PET-OMat-S (machine-learned potential) run on SnSi2CGe2 [Imm2], (100) surface, 7.5 Å film finished: specific surface energy = 1.03 J m-2